DFT results

crystal & symmetry & method & result \\
\hline
CdZnMgS$_{3}$ & P1, no. 1 & DFT-PBEsol & ρ$_{calc}$ 3.748 g/cm³; mean NN distance 2.376 Å; lattice parameter a 6.846 Å; unit-cell edge length b 6.859 Å; c lattice constant 6.874 Å; mean bond length between the S site and its 4 nearest neighbours 2.430 Å \\
Au$_{3}$Mg & I4/mmm, no. 139 & DFT-r2SCAN & ρ$_{calc}$ 14.76 g/cm³; mean NN distance 2.896 Å; lattice parameter a 4.095 Å; c lattice constant 8.255 Å; mean bond length between the Mg site and its 12 nearest neighbours 2.903 Å \\
Ag$_{2}$Cu$_{2}$ScMg & Imm2, no. 44 & DFT-r2SCAN & ρ$_{calc}$ 6.823 g/cm³; mean NN distance 2.700 Å; lattice parameter a 5.087 Å; unit-cell edge length b 5.413 Å; c lattice constant 7.284 Å; mean nearest-neighbour (NN) distance of copper for a coordination number of 6 2.582 Å \\
ordered Na$_{0.5}$Li$_{0.5}$KS & C2, no. 5 & DFT-PBEsol & ρ$_{calc}$ 1.900 g/cm³; mean NN distance 2.620 Å; lattice parameter a 7.537 Å; unit-cell edge length b 6.238 Å; c lattice constant 6.454 Å; angle between the a and c axes of the conventional cell 97.13 ° \\